Simulation summary

## Cd3ZnS3Te (R3m)
PET-MAD-S 1.6 (machine-learned potential) results
heat of formation: -0.76 eV atom⁻¹